Computed values

r²SCAN gives Sc5Sn3 on InGaP2(110) an interface energy E_int of -1.10 J m-2.

r2SCAN+rVV10 with HSE06 band edges gives Ga2AsP (100) [zincblende (110)]/CuGaSe2 (110) (remark: not checked against measurements) a ΔE_v (Ga2AsP relative to CuGaSe2) of 0.16 eV and a ΔE_c (Ga2AsP relative to CuGaSe2) of 0.55 eV.